| formula | space group | functional | remark | top zone-centre optical mode [cm^-1] |
|---|---|---|---|---|
| Hf5P4 | I4/m | PET-OMAD-S (machine-learned potential) | without LO-TO splitting | 379 |
| Sc3YN2 | P63/mmc | PET-OMat-S (machine-learned potential) | without LO-TO splitting | 506 |
| Mn2Zr2CSn2 | I4/mmm | SevenNet-l3i5 (machine-learned potential) | without LO-TO splitting | 468 |
| Sn2TiS4Se2 | P3m1 | PET-MAD-S 1.6+D3(BJ) (machine-learned potential) | without LO-TO splitting | 352 |
| CaZn5Se2Te4 | P3m1 | PET-OMat-S (machine-learned potential) | without LO-TO splitting | 246 |
| Be4ZnTe5 | R-3m | PET-OMat-S (machine-learned potential) | without LO-TO splitting | 346 |
| BaGa2B2S7 | R32 | GGA-PBEsol | without LO-TO splitting | 845 |
| YCo2Sb2 | I4/mmm | PET-OMat-S (machine-learned potential) | without LO-TO splitting | 253 |
| Bi4As3Se | Pm | HSE | without LO-TO splitting | 180 |
| CdZnPbO4 | P2/m | MACE-MPA-0 (machine-learned potential) | without LO-TO splitting | 576 |
| K2In | P6/mmm | PET-OMAD-S (machine-learned potential) | without LO-TO splitting | 122 |
| Pd4In3Sn2Sb | P3m1 | SevenNet-l3i5 (machine-learned potential) | without LO-TO splitting | 159 |